First-principles data

Crystal; Space group; Case; Method; Remark; Result
Cr₂AsPS₈; -; 2D form; DFT-HSE06; -; calculated bandgap 1.77 eV
ZnInAl₃; P1̄; -; DFT (LDA); doubtful: it includes the strain energy of another functional's geometry; formation energy referenced to the C2/m phases of Zn₂Al₃ and In₂Al₃ 39.36 meV atom⁻¹